Computed values

| Compound | System | Method | Remark | Result |
|---|---|---|---|---|
| perovskite-phase BaZrO3 with 1 lanthanum and 1 lithium co-substituted for barium in every 8 formula units | most favorable arrangement found, cell and ions relaxed, space group Pm, pseudo-cubic axes with a ≤ b ≤ c, monodomain fixed-strain response at 0 K | GGA-PBEsol | the same calculation in r2SCAN+rVV10 missed its lab check; a very soft mode makes the permittivity uncertain along one axis; the cell is polar, so this may be a frozen ferroelectric's response | mean static permittivity 68.3; static permittivity along a 69.4; static permittivity along b 50.6; static permittivity along c 85.1 |
| perovskite-type SrZrO3 in which tin replaces 2 of the zirconium atoms in 8 formula units | single quasirandom supercell, lattice fixed at its zero-stress parameters, P21/m phase, a ≤ b ≤ c in pseudocubic notation, single-domain state at 0 K | LDA | the same calculation in r2SCAN+rVV10 missed its lab check | mean static permittivity 26.6; static permittivity along a 29.3; static permittivity along b 25.4; static permittivity along c 25.1 |
| anatase TiO2 with 1 Lu for Ti and 1 interstitial H in 16 formula units | lowest arrangement found, stress-free, space group Pm, the ideal anatase cell's axes a ≤ b, single domain at 0 K and fixed strain | r2SCAN+rVV10 with PBEsol's Born charges and ε∞ | this method missed its lab check | mean static permittivity 48.1; static permittivity along a 63.6; static permittivity along b 54.3; static permittivity along c 26.2 |
| perovskite SrHfO3 with 1 La and 1 K for Sr per 8 formula units | most favorable arrangement found, cell and ions relaxed, space group Pm, pseudo-cubic axes with a ≤ b ≤ c, monodomain fixed-strain response at 0 K | r2SCAN+rVV10 with PBEsol's Born charges and ε∞ | this method missed its lab check | mean static permittivity 27.3; static permittivity along a 27.2; static permittivity along b 28.8; static permittivity along c 25.9 |
| P21/c monoclinic phase of ZrO2 with Ba dopants on 3.12% of cation sites and W co-dopants on 3.12% | σ = 0, single SQS configuration, Zr30BaWO64 | HSE06 | - | mean static permittivity (at fixed strain) 22.4; lowest principal static permittivity (at fixed strain) 17.7; middle principal static permittivity (at fixed strain) 22.0; highest principal static permittivity (at fixed strain) 27.6 |
| polar Pca2₁ phase of Hf0.5Zr0.5O2 with 6.25 cat.% Tm and compensating vacancies on 1.56% of O sites | σ = 0, single SQS configuration, Hf15Zr15Tm2O63 | r²SCAN | - | mean static permittivity (at fixed strain) 23.4; static permittivity along the long axis a (at fixed strain) 20.2; static permittivity along b (at fixed strain) 24.9; static permittivity along the polar axis c (at fixed strain) 25.1 |
| rutile-type TiO2 with 1 Pb on the Ti sublattice and 2 F on the O sublattice per 16-formula-unit cell | energetically most favorable arrangement found, no external stress, C2 space group, axes of the rutile parent cell with a ≤ b, single-domain fixed-cell response at 0 K | LDA | the same calculation in r2SCAN+rVV10 missed its lab check; the rutile cell can't hold a distortion that may lower it; the gap is narrow, which makes responses unsure; undoped rutile TiO2 comes out much too soft | mean static permittivity 151; static permittivity along a 120; static permittivity along b 120; static permittivity along c 212 |
| monoclinic (P21/c) Hf0.5Zr0.5O2 with Mg on 6.25% of the cation sites and Nb on 12.5% of the cation sites | stress-free, one quasi-random Hf13Zr13Nb4Mg2O64 cell | r²SCAN | - | mean static permittivity (at fixed strain) 20.2; lowest principal static permittivity (at fixed strain) 16.6; middle principal static permittivity (at fixed strain) 20.9; highest principal static permittivity (at fixed strain) 23.1 |
| tetragonal (P42/nmc) ZrO2 doped with Mg on 3.12% of the cation sites, with compensating vacancies on 1.56% and uncompensated vacancies on 1.56% of the O sites | σ = 0, single SQS configuration, Zr31MgO62 | GGA-PBEsol | the same calculation in r2SCAN+rVV10 missed its lab check | mean static permittivity (at fixed strain) 48.0; lowest principal static permittivity (at fixed strain) 21.1; middle principal static permittivity (at fixed strain) 61.3; highest principal static permittivity (at fixed strain) 61.5 |